Simulation summary

| Crystal | Space group | System | Method | Remark | Result |
|---|---|---|---|---|---|
| LaLuAl2O6 | I-42m | +2% biaxial strain in the (001) plane | r2SCAN meta-GGA | - | strain energy 8.418 meV atom⁻¹; mean in-plane stress σ∥ (positive = tensile) 6.233 GPa |
| orthorhombic RuIrO4 | Cmmm | -1.6% equibiaxial strain in (010) | MACE-MPA-0 (machine-learned potential) | - | strain energy 9.357 meV atom⁻¹; mean in-plane stress σ∥ (positive = tensile) -8.662 GPa |
| Ti3MoCN3 | Amm2 | -3% biaxial strain in the (001) plane | GFN1-xTB (tight binding) | - | strain energy 14.69 meV atom⁻¹; mean in-plane stress σ∥ (positive = tensile) -4.747 GPa |
| ScIn2GaN4 | Cm | -1.5% biaxial strain in the (001) plane | DFT-LDA | - | strain energy 4.648 meV atom⁻¹; mean in-plane stress σ∥ (positive = tensile) -3.630 GPa |
| TaNbCo6 | P4/mmm | -1.6% biaxial strain in the (001) plane | MACE-MPA-0 (machine-learned potential) | - | strain energy 6.792 meV atom⁻¹; mean in-plane stress σ∥ (positive = tensile) -5.690 GPa |
| GaAlSb2 | R3m | -1.5% uniaxial strain along [0001] | DFT (PBEsol) | - | strain energy 1.922 meV atom⁻¹; uniaxial stress (+ tensile, − compressive) -1.389 GPa |
| monoclinic Ga2AlBN4 | Pm | -2% equibiaxial strain in (001) | SevenNet-0 (machine-learned potential) | - | strain energy 10.65 meV atom⁻¹; mean in-plane stress σ∥ (positive = tensile) -8.852 GPa |
| tetragonal Si2GeSn | P-4m2 | +1.6% axial strain in the [110] direction | DFT (PBE) | - | strain energy 1.593 meV atom⁻¹; uniaxial stress (+ tensile, − compressive) 1.357 GPa |
| rhombohedral LiAgTa2O6 | R3 | -2% equibiaxial strain in (0001) | MACE-MPA-0 (machine-learned potential) | - | strain energy 7.137 meV atom⁻¹; mean in-plane stress σ∥ (positive = tensile) -4.992 GPa |
| GaCl2 | Pnna | -1.5% biaxial strain in the (001) plane | DFT (PBEsol) | - | strain energy 1.145 meV atom⁻¹; mean in-plane stress σ∥ (positive = tensile) -0.510 GPa |
| rock-salt YN | Fm-3m | +1.6% uniaxial strain along [110], other dimensions held | DFT (PBE) | - | strain energy 3.380 meV atom⁻¹; uniaxial stress (+ tensile, − compressive) 4.974 GPa |
| tetragonal Ti2Nb2VN5 | I4mm | +1% equibiaxial strain in (100) | PET-OMat-S (machine-learned potential) | - | strain energy 2.908 meV atom⁻¹; mean in-plane stress σ∥ (positive = tensile) 4.512 GPa |
| rhombohedral Zn5S3SeTe | R3m | -1.2% equibiaxial strain in (0001) | DFT-LDA | - | strain energy 2.849 meV atom⁻¹; mean in-plane stress σ∥ (positive = tensile) -1.839 GPa |
| monoclinic Al8C3Si3 | Cm | under biaxial strain of +3% in the (001) plane, other dimensions fixed | MACE-MPA-0 (machine-learned potential) | - | strain energy 16.42 meV atom⁻¹; mean in-plane stress σ∥ (positive = tensile) 5.284 GPa |
| BN | - | sheet, +2.25% biaxial strain in its plane | Tersoff (force field) | - | strain energy 29.14 meV atom⁻¹; avg. in-plane σ2D (tension > 0) 7.279 N/m |
| rock-salt lead selenide | - | -0.5% equibiaxial strain in (111) | LAK | - | strain energy 0.421 meV atom⁻¹; mean in-plane stress σ∥ (positive = tensile) -0.382 GPa |
| tetragonal MnFe2Ni9 | P4/mmm | under biaxial strain of +1.6% in the (001) plane, other dimensions fixed | MEAM (force field) | - | strain energy 6.949 meV atom⁻¹; mean in-plane stress σ∥ (positive = tensile) 5.943 GPa |
| tetragonal YSc2InN4 | I-4m2 | -2% axial strain in the [110] direction | DFT (PBEsol) | - | strain energy 5.134 meV atom⁻¹; uniaxial stress (+ tensile, − compressive) -6.555 GPa |
| rhombohedral InGaO3 | R-3 | applied [1-100]–[11-20] shear of +3.38% | DFT (PBE) | - | strain energy 3.148 meV atom⁻¹; shear stress σs 2.553 GPa |
| trigonal SnSiGe2 | P3m1 | +1% equibiaxial strain in (0001) | GFN1-xTB (tight binding) | - | strain energy 1.866 meV atom⁻¹; mean in-plane stress σ∥ (positive = tensile) 1.187 GPa |
| monoclinic Hf3Ti3N4O6 | Cm | +1.2% equibiaxial strain in (001) | SevenNet-l3i5+D3(BJ) (machine-learned potential) | - | strain energy 4.093 meV atom⁻¹; mean in-plane stress σ∥ (positive = tensile) 4.240 GPa |
| rutile tin dioxide | - | applied [001]–[100] shear of +1.2% | DFT (PBEsol) | - | strain energy 0.490 meV atom⁻¹; shear stress σs 1.069 GPa |
| monoclinic HfZrCl8 | P2 | applied [100]–[010] shear of +2.25% | SevenNet-0+D3(BJ) (machine-learned potential) | - | strain energy 0.416 meV atom⁻¹; shear stress σs 0.221 GPa |
| L12 lanthanum tristannide | - | +2.25% axial strain in the [001] direction | DFT (PBE) | - | strain energy 1.690 meV atom⁻¹; uniaxial stress (+ tensile, − compressive) 0.956 GPa |
| monoclinic ZrTi5N6 | C2/m | under biaxial strain of -3% in the (001) plane, other dimensions fixed | PET-OMat-S (machine-learned potential) | - | strain energy 40.68 meV atom⁻¹; mean in-plane stress σ∥ (positive = tensile) -23.63 GPa |
| orthorhombic Sr10Ge3Si3 | F222 | +3% equibiaxial strain in (100) | DFT (PBEsol) | - | strain energy 12.32 meV atom⁻¹; mean in-plane stress σ∥ (positive = tensile) 2.013 GPa |
| dyscrasite (Ag3Sb) | Pmm2 | -0.5% equibiaxial strain in (001) | PET-OMAD-S (machine-learned potential) | - | strain energy 0.233 meV atom⁻¹; mean in-plane stress σ∥ (positive = tensile) -0.377 GPa |
| orthorhombic MgAl3 | Cmmm | -1.5% equibiaxial strain in (001) | DFT (PBEsol) | doubtful | strain energy 3.334 meV atom⁻¹ |
| rock-salt lanthanum phosphide | Fm-3m | +2.4% equibiaxial strain in (001) | DFT (PBEsol) | - | strain energy 17.05 meV atom⁻¹; mean in-plane stress σ∥ (positive = tensile) 4.128 GPa |
| orthorhombic BaCaTi2O6 | Amm2 | -1.5% equibiaxial strain in (001) | PET-MAD-S 1.6 (machine-learned potential) | - | strain energy 6.217 meV atom⁻¹; mean in-plane stress σ∥ (positive = tensile) -5.573 GPa |
| ScPb2NbO6 | Pmm2 | +1.5% uniaxial strain along [010] | r2SCAN meta-GGA | - | strain energy 1.558 meV atom⁻¹; uniaxial stress (+ tensile, − compressive) 2.533 GPa |
| rhombohedral ZrTi3N4 | R-3m | under biaxial strain of +3% in the (0001) plane, other dimensions fixed | PET-OMat-S (machine-learned potential) | - | strain energy 31.77 meV atom⁻¹; mean in-plane stress σ∥ (positive = tensile) 15.65 GPa |